| compound | symmetry | functional | volume [Å³ per atom] |
|---|---|---|---|
| Cs3 I8 Mn2 Tl1 | P3̄m1, #164 | r2SCAN+U+rVV10 | 48.1 |